Computed values

AlB2-type ZrB2, Br_B, 1 in every 16 substituted
functional: SCAN
near-Fermi-level density of states (DOS, window half-width ≈ 0.4 eV): 0.201 states/eV per atom

In7N3P3As in Cm, Si_In (site 1 of 7), 7.14% Si substitution
functional: r2SCAN+SOC
near-Fermi-level density of states (DOS, window half-width ≈ 0.4 eV): 0.109 states/eV per atom

Zr2TiMoC4 in R3m
functional: TPSS
near-Fermi-level density of states (DOS, window half-width ≈ 0.4 eV): 0.290 states/eV per atom

La2BiTe in I41/amd, neutral Bi-on-Te antisite, 32-atom cell
functional: rMS-RPBEl
near-Fermi-level density of states (DOS, window half-width ≈ 0.4 eV): 0.450 states/eV per atom

hexagonal Pd2Si, Al_Pd (11-fold site), 8.33% Al substitution
functional: AM05
near-Fermi-level density of states (DOS, window half-width ≈ 0.4 eV): 0.240 states/eV per atom

Hf6IrSb2 in P31m, In_Sb, 1 in every 6 substituted
functional: r2SCAN+SOC
near-Fermi-level density of states (DOS, window half-width ≈ 0.4 eV): 0.646 states/eV per atom

Cs2WClBr5 in I4mm, neutral W interstitial, 36-atom cell
functional: r2SCAN meta-GGA
near-Fermi-level density of states (DOS, window half-width ≈ 0.4 eV): 0.741 states/eV per atom

CdSnTe2 in P4/mmm
functional: DFT (PBEsol)
near-Fermi-level density of states (DOS, window half-width ≈ 0.4 eV): 0.263 states/eV per atom
Hill-averaged shear modulus GH: 22.03 GPa
Hill-averaged Young's modulus: 57.83 GPa
VRH Poisson's ratio: 0.313
longitudinal sound velocity vl (polycrystalline): 3.403 km/s
shear sound speed (polycrystalline): 1.776 km/s

Zr10In3Bi3 in P-62m, neutral N_i, 32 atoms per supercell
functional: r2SCAN+SOC
near-Fermi-level density of states (DOS, window half-width ≈ 0.4 eV): 0.635 states/eV per atom

Fe2Co2Pd4AsP3 in Fmm2
functional: BLYP
near-Fermi-level density of states (DOS, window half-width ≈ 0.4 eV): 0.658 states/eV per atom

La6SnO12 in R-3
functional: HSE06 hybrid DFT
near-Fermi-level density of states (DOS, window half-width ≈ 0.4 eV): 0.795 states/eV per atom

PbNbO3 in Pm-3m, In substituting for Pb, 14.3% In
functional: DFT (PBEsol)
near-Fermi-level density of states (DOS, window half-width ≈ 0.4 eV): 0.324 states/eV per atom

Hf2Zr2CN3 in P3m1
functional: DFT (PBEsol)
near-Fermi-level density of states (DOS, window half-width ≈ 0.4 eV): 0.258 states/eV per atom

Zr5ScNbRh5 in P1, near pair
functional: r2SCAN+SOC
near-Fermi-level density of states (DOS, window half-width ≈ 0.4 eV): 0.669 states/eV per atom

Ru2NiAgAl6 in C2
functional: r2SCAN+SOC
near-Fermi-level density of states (DOS, window half-width ≈ 0.4 eV): 0.183 states/eV per atom

Hf5IrGa2 in Fmmm, neutral V_Ir, 32 atoms per supercell
functional: r2SCAN+SOC
near-Fermi-level density of states (DOS, window half-width ≈ 0.4 eV): 0.888 states/eV per atom